Simulation summary

formula; space group; system; theory; result; observed
tetragonal Sr3Zr2O7; I4/mmm; -; r²SCAN+rVV10; "density 5.20 g/cm³; cohesive energy 6.66 eV/atom"; -
orthorhombic MgAlSi; Pnma; -; r2SCAN; "density 2.51 g/cm³; energy above competing phases 77 meV/atom; cohesive energy 3.35 eV/atom; states at Fermi level 0.24 per eV per atom"; -
CdI2-type iridium ditelluride; -; -; vdW-DF-cx; "density 10.32 g/cm³; energy above competing phases 27 meV/atom; states at Fermi level 0.58 per eV per atom"; density 10.3 g/cm³ (X-ray density)
tetragonal Cu2BeSnS4; I-4; -; r2SCAN; "density 4.33 g/cm³; energy above competing phases 16 meV/atom; cohesive energy 3.94 eV/atom"; -
tetragonal Hf2AlSi2; P4/mbm; -; r2SCAN; "density 8.80 g/cm³; energy above competing phases 115 meV/atom; cohesive energy 5.70 eV/atom; states at Fermi level 0.62 per eV per atom"; -
MgGa2Se4; R-3m; -; rev-vdW-DF2; "density 4.63 g/cm³; energy above competing phases 12 meV/atom"; -
orthorhombic GdRu2B2; Fddd; -; r2SCAN; "density 8.78 g/cm³; energy above competing phases -52 meV/atom; cohesive energy 6.39 eV/atom; states at Fermi level 0.31 per eV per atom"; -
monoclinic Y3GaTe2; C2/m; -; r²SCAN+rVV10; "density 5.79 g/cm³; energy above competing phases 14 meV/atom; cohesive energy 4.84 eV/atom; states at Fermi level 0.22 per eV per atom"; -
tetragonal CaPbSe2; P4/mmm; -; r²SCAN+rVV10; "density 6.09 g/cm³; energy above competing phases 16 meV/atom; cohesive energy 4.17 eV/atom"; -
triclinic AgGe15Te8Se8; P1; -; r2SCAN; "density 5.69 g/cm³; energy above competing phases 63 meV/atom; cohesive energy 3.20 eV/atom; states at Fermi level 0.17 per eV per atom"; -
Sr2Bi; I4/mmm; -; r2SCAN; "density 5.38 g/cm³; energy above competing phases 24 meV/atom; cohesive energy 2.90 eV/atom; states at Fermi level 0.30 per eV per atom"; density 5.75 g/cm³ (La2Sb type, X-ray diffraction)
Cs3Tl2I7; I4/mmm; -; r2SCAN; "density 4.66 g/cm³; energy above competing phases 31 meV/atom; cohesive energy 2.38 eV/atom; states at Fermi level 0.21 per eV per atom"; -
ZrWO4; I41/amd; -; r²SCAN+rVV10; "density 8.98 g/cm³; energy above competing phases 193 meV/atom; cohesive energy 7.08 eV/atom"; -
Sc20Ir11; Amm2; no spin; r2SCAN; "density 8.20 g/cm³; cohesive energy 5.96 eV/atom; states at Fermi level 0.754 per eV per atom"; -
Sc2TiPt3; P4/mmm; -; PBEsol; "density 11.94 g/cm³; energy above competing phases 62 meV/atom; states at Fermi level 0.81 per eV per atom"; -
tetragonal Zn2SiSe4; I-42m; -; r2SCAN; "density 4.69 g/cm³; energy above competing phases 12 meV/atom; cohesive energy 3.23 eV/atom"; -